Compound; Symmetry; Theory; Mean Fe Bader volume [Å^3]; Mean Co Bader volume [Å^3]; Mean Ga Bader volume [Å^3]; Mean Al Bader volume [Å^3]
FeCoGaAl; I-4m2, #119; r2SCAN; 14.3; 15.0; 12.8; 6.0